Computed values

At the DFT (LDA) level, Ni₉TiSi₂ [P4/mmm, No. 123] shows a density of electronic states g(E) within roughly 0.4 eV on either side of the Fermi level of 0.612 states/eV per atom.

At the vdW-DF-cx level, FeCa₃N₃ [Cmcm, No. 63] shows a density of electronic states g(E) within roughly 0.4 eV on either side of the Fermi level of 0.463 states/eV per atom, a spin polarization ratio near the Fermi energy of 0.35 % and a maximum local spin moment of 1.529 μ_B.